When monoclinic Cl8 Pd1 Zn2 (C2/m) is calculated with r2SCAN + SOC, the spin-splitting energy ΔE (VB) is 0.00 meV, the coefficient α of the SOC-induced valence-band spin splitting is 0.00 eV Å, the conduction-band spin splitting Δc is 0.00 meV and the spin-splitting strength α in the conduction band is 0.00 eV Å. When V12Zn3Si (Pmmm) is calculated with r2SCAN meta-GGA, the shortest V–V distance is 2.32 angstrom, the distance between the nearest vanadium and silicon atoms is 2.60 angstrom and the distance between the nearest vanadium and zinc atoms is 2.64 angstrom. When MgMnMo2N4 (P2/c) is calculated with r2SCAN meta-GGA, the elastic constant C11 is 592 GPa, the elastic constant C12 is 82.4 GPa, the elastic constant C13 is 82.1 GPa, the elastic constant C22 is 530 GPa, the elastic constant C23 is 155 GPa and the elastic constant C33 is 532 GPa. When monoclinic P2 Rb3 S8 Sm1 (P2_1) is calculated with HSE06 hybrid DFT (remark: 4f levels left out), the calculated energy gap is 3.13 eV. We ran r2SCAN+rVV10 on triclinic C20H14O2 (P-1) and found that its heat of formation is -0.07 eV atom⁻¹. When orthorhombic Mg6 Ni1 Rh5 (Immm) is calculated with r2SCAN meta-GGA, the interband contribution to ε2 at 0.5 eV is 37, the interband contribution to ε2 at 0.75 eV is 21, the interband contribution to ε2 at 1 eV is 13, the interband contribution to ε2 at 1.25 eV is 11, the interband contribution to ε2 at 1.5 eV is 14 and the interband contribution to ε2 at 2 eV is 14. We ran r2SCAN meta-GGA on orthorhombic Pt1 Rh1 Ru1 V1 (Pmmm) (remark: metallic, and in good metals electrons carry most of the heat) and found that its PBEsol Wiedemann-Franz electronic thermal conductivity κel at 300 K is 64 W/mK, its ratio of bulk to shear moduli (K/G) is 1.61, its longitudinal elastic wave velocity (vl) is 6.26 km/s, its S-wave velocity VS is 3.65 km/s, its Debye sound velocity vD is 4.05 km/s, its ΘD is 503 K and its minimum lattice thermal conductivity is 1.3 W/mK. We ran r2SCAN meta-GGA on orthorhombic Mg1 Rh6 Y5 (Immm) (remark: metallic, and in good metals electrons carry most of the heat) and found that its ratio of bulk to shear moduli (K/G) is 2.67, its longitudinal elastic wave velocity (vl) is 4.71 km/s, its S-wave velocity VS is 2.35 km/s, its Debye sound velocity vD is 2.64 km/s, its ΘD is 294 K and its minimum lattice thermal conductivity is 0.73 W/mK. We ran r2SCAN meta-GGA on monoclinic Hf1 N6 Nb3 Sc2 (C2/m) and found that its ⟨q_Bader⟩(Sc) is 1.79 e, its ⟨q_Bader⟩(Hf) is 2.24 e, its ⟨q_Bader⟩(Nb) is 1.79 e and its ⟨q_Bader⟩(N) is -1.86 e. We ran r2SCAN+U on V(BF4)2 (C2/c) and found that its volume is 14.0 A^3/atom. When tetragonal Mo2 Nb1 V1 W4 (P-4m2) is calculated with r2SCAN meta-GGA, the ε1 at 633 nm is -1.3 and the imaginary part of the dielectric function at 633 nm is 24. When tetragonal cesium hexabromobismuthate(III) (P4_2/m) is calculated with r2SCAN+rVV10, the distance between the nearest bismuth and bromine atoms is 2.85 angstrom and the distance between the nearest cesium and bromine atoms is 3.56 angstrom.